First-principles data

According to PBEsol, La2O2Se [P-3m1] (+1.5% uniaxial strain along [0001]) has a calculated band gap of 2.3 eV.
At the PET-OMAD-S (machine-learned potential) level, Ti2TaAl5 [P4/mmm] (remark: without LO-TO splitting) shows a highest Γ-point phonon frequency of 329 cm^-1.
At the PBEsol level, cadmium telluride (CdTe) (biaxially strained by -1.2% in the (001) plane) shows a directionally averaged hole effective mass (harmonic mean) of 0.136 m_0, a Hill shear modulus of 13.87 GPa, an E<sub>VRH</sub> of 37.57 GPa, a total energy per atom referenced to zero strain of 1.368 meV/atom and a direction-averaged in-plane stress σ<sub>ip</sub> (positive for tension) of -0.500 GPa. In experiments on unstrained CdTe (F-43m), the shear modulus is 14.2 GPa. In experiments on unstrained CdTe (zincblende, F-43m), the hole mass is 0.66 m_e and the Young's modulus is 37 GPa.
According to PBEsol, CaCuP [P63/mmc] (remark: doubtful) has a density of states N(E) averaged over approximately E<sub>F</sub> ± 0.2 eV of 0.107 states/eV per atom.
At the PBEsol level, tetragonal magnesium zinc oxide (MgZnO<sub>2</sub>) [P4/mmm] (biaxially strained by +1.2% in the (001) plane) shows a lattice constant a of 3.038 angstrom, a c lattice constant of 4.194 angstrom, a D<sub>calc</sub> of 5.220 g/cm3, an average distance from each atom to its closest neighbor of 2.097 angstrom, a shortest center-to-vertex distance in the Mg coordination polyhedron of 2.097 angstrom and a maximum first-shell Mg–neighbour separation r<sub>max</sub> of 2.148 angstrom.
At the PET-OMat-S+D3(BJ) (machine-learned potential) level, tetragonal gallium aluminum antimonide (GaAlSb<sub>2</sub>) [P-4m2] (biaxially strained by +0.75% in the (001) plane) shows a total energy per atom referenced to zero strain of 0.773 meV/atom and a direction-averaged in-plane stress σ<sub>ip</sub> (positive for tension) of 0.564 GPa.
According to rSCAN, K2CdCl4 [I4/mmm] has a calculated band gap of 3.9 eV.
At the HSE06 level, rutile GeO<sub>2</sub> [P4<sub>2</sub>/mnm] (relaxed from the Pnnm structure) shows a calculated band gap of 3.6 eV. Experimentally, it has a band gap of 4.68 eV (rutile).